Calculations on substitutional Ga on the Pt site (Ga_Pt) (site 1 of 3) in Pt5Ni4Cu (space group P4/mmm) (doped with 10% gallium) with DFT-PBEsol yield a lattice constant a of 2.683 Å, a lattice constant c of 17.82 Å, a mean distance from the doped site to its 12 nearest neighbours of 2.613 Å and a change in volume per atom of -0.819 %.
With DFT (r2SCAN), we obtain for substitutional Zn on the Ga site (Zn_Ga) in Sc2RhGa3 (space group P63/mmc) (1 in every 18 substituted) a lattice constant a of 5.245 Å, a lattice constant c of 8.358 Å, a mean distance from the doped site to its 12 nearest neighbours of 2.817 Å and a change in volume per atom of -0.188 %.
Calculations on substitutional W on the Nb site (W_Nb) in NbAu2 (space group I4/mmm) (1 in every 9 substituted) with DFT (r2SCAN) yield a lattice constant a of 2.923 Å, a lattice constant c of 12.21 Å, a mean distance from the doped site to its 12 nearest neighbours of 2.863 Å and a change in volume per atom of -0.491 %.
Calculations on Sc2MnTiO6 (space group R3) with DFT (r2SCAN) yield a lattice constant a of 5.250 Å and a lattice constant c of 14.12 Å.
With DFT (r2SCAN), we obtain for NbIn (space group I4/mmm) a lattice constant a of 10.03 Å and a lattice constant c of 3.392 Å.
Calculations on Pt substituting for Ga (3-fold site) in FeGa3 (space group P42/mnm) (8.33% Pt) with DFT (r2SCAN) yield a lattice constant a of 6.104 Å, a lattice constant c of 6.803 Å, a mean distance from the doped site to its 3 nearest neighbours of 2.598 Å and a change in volume per atom of 1.781 %.
Calculations on In8Te3Se3S2 (space group Pm) with r2SCAN+D3(BJ) yield a lattice constant a of 7.081 Å, a lattice constant b of 4.102 Å and a lattice constant c of 17.32 Å.
Calculations on substitutional Ta on the Mo site (Ta_Mo) in NbMoSi2C4 (space group P3m1) (1 in every 4 substituted) with DFT (r2SCAN) yield a lattice constant a of 3.176 Å, a lattice constant c of 11.03 Å, a mean distance from the doped site to its 4 nearest neighbours of 2.130 Å and a change in volume per atom of 0.532 %.